DFT-HSE06 run on Sb2S3 (C2/m) finished: calculated widest gap near the Fermi level = 1.822 eV, calculated gap between filled and empty levels = 1.822 eV [expt.: Sb2S3 (antimonite, Pnma): band gap 1.7 eV]
DFT-PBE run on ScInF6 (R-3), (10-10) slab, 8.1 Å film (remark: doubtful: it includes the strain energy of another functional's geometry) finished: surface energy = 0.86 J/m2
DFT-PBE run on cotunnite-type CaH2 (Pnma), (010) slab, 5.3 Å film (remark: doubtful: it includes the strain energy of another functional's geometry) finished: surface energy = 0.70 J/m2
MACE-MPA-0 (machine-learned potential) run on MoReS4 (Pmma), 2D sheet, 1 layer (remark: doubtful: it includes the strain energy of another functional's geometry) finished: formation energy = -0.62 eV/atom
MACE-MPA-0 (machine-learned potential) run on simple cubic Ge (Pm-3m), neutral O interstitial (O_i), 32-atom cell, from the pure elements finished: formation energy = 0.18 eV
r2SCAN+D3(BJ) run on rocksalt CsCl (Fm-3m), (001) slab, 3.4 Å film finished: calculated smallest direct gap = 5.224 eV [expt.: bulk CsCl (Pm-3m): band gap 8.3 eV]
MACE-MPA-0+D3(BJ) (machine-learned potential) run on 2H-PbI2 (P-3m1), Sb at the Pb position (Sb_Pb), under -0.75% of biaxial strain in the (0001) plane, 1 in 9 finished: substitution energy = 1.36 eV
DFT-PBEsol run on diamond cubic Si, substitutional Ga atom (Ga_Si), 1 in 54 finished: lattice constant a = 5.439 Å, mean distance from the doped site to its 4 nearest neighbours = 2.374 Å, change in volume per atom = 0.230 %
DFT-PBE run on Ca2WSeO8 (I-4) finished: static dielectric constant = 11.3
DFT-PBEsol run on Bi3SbSeTe5 (Cm) finished: lattice constant a = 20.19 Å, lattice constant b = 4.306 Å, lattice constant c = 7.470 Å, density = 7.549 g/cm³, mean distance to the nearest neighbour = 3.008 Å, β of the conventional cell = 96.80 °
DFT-PBEsol run on HfZr2TiN4 (R3m), neutral Ti vacancy defect (v_Ti), 32-atom cell, from the pure elements finished: formation energy = 3.52 eV
DFT-PBEsol run on NiAs-type CrSb (P63/mmc), (10-10) surface, 3.4 Å film finished: surface energy = 1.16 J/m2
DFT-r2SCAN run on TaNb5O15 (P1) finished: hole mass (harmonic mean over directions) = 2.013 m_e, energy of mixing from Ta2O5 and Nb2O5 in the Cm structure = -2.272 meV/atom
DFT-PBEsol run on GeSn2N4 (P21/m) finished: shear modulus (Hill average) = 41.52 GPa, Young's modulus (Hill average) = 113.0 GPa, Poisson's ratio (Hill average) = 0.361, Vickers hardness (empirical estimate) = 6.269 GPa, longitudinal speed of sound in a polycrystal = 5.763 km/s
PET-OMat-S (machine-learned potential) run on ZrTiPt2Si2 (Pmn21) finished: formation energy = -1.07 eV/atom
DFT-PBE run on Sr2MoRuO6 (I4/m) (remark: without LO-TO splitting) finished: highest zone-center phonon = 707 cm-1
DFT-PBEsol run on Fe2GaO4 (Fd-3m) finished: magnetic moment = 1.29 μB/atom [expt.: saturation moment per atom 0.667 μB (spinel, slowly cooled)]
SevenNet-0 (machine-learned potential) run on AlGa5P6 (Cm), (010) slab, 5.8 Å film finished: surface energy = 0.71 J/m2
DFT (LDA) run on NiCuIn (P3m1), (11-20) slab, 4.3 Å film finished: density of states within about 0.2 eV of the Fermi level = 0.801 states/eV per atom
PET-OMAD-S+D3(BJ) (machine-learned potential) run on ZrSSe (P3m1) finished: formation energy = -1.51 eV/atom
PBE+D3(BJ) run on HfTaSSe3 (Cm), sheet, 1 layer (remark: doubtful) finished: work function = 4.92 eV
DFT-PBEsol run on SnPbGe6S3Se5, 2D sheet (remark: doubtful) finished: ionization potential = 4.74 eV
r2SCAN+SOC run on TlGaTeS (R3m), 2D sheet, 4 layers (remark: doubtful) finished: work function = 4.51 eV
DFT-PBEsol run on CdHg4STe4 (Cm) finished: energy of mixing from Hg5STe4 and Cd5STe4 in the Imm2 structure = 9.557 meV/atom
DFT-PBEsol run on YTh3P8 (Pm) finished: volume = 20.4 Å³/atom
DFT-HSE06 run on CaMg2Bi2 (P-3m1), neutral interstitial Bi (Bi_i), 30-atom cell (remark: doubtful) finished: net spin moment of the cell = 0.500 μB, largest spin moment on one atom = 0.120 μB
DFT-r2SCAN run on K2NiF4-type Sr2MnO4 finished: lattice constant a = 3.787 Å, lattice constant c = 12.52 Å [expt.: a = 3.787, c = 12.496 Å (β, K2NiF4 type)]
DFT (LDA) run on YAg2Au2In (Imm2) finished: density of states within about 0.4 eV of the Fermi level = 0.178 states/eV per atom
SevenNet-0 (machine-learned potential) run on MgCdZnO3 (P3m1), F at the O position (F_O) (next to 3 Cd and 3 Zn), 1 in 12 finished: substitution energy = -0.30 eV
LAK run on ZrO2, (100)-oriented film, about 9 Å thick finished: ionization potential = 5.41 eV
SevenNet-l3i5 (machine-learned potential) run on MoPt2 (Immm), (001) slab, 12.5 Å film finished: surface energy = 2.04 J/m2
DFT-r2SCAN run on ordered Si0.5Ge0.25Sn0.25 (P-6m2), Sb at the Sn position (Sb_Sn), 1 in 8 finished: substitution energy = 0.43 eV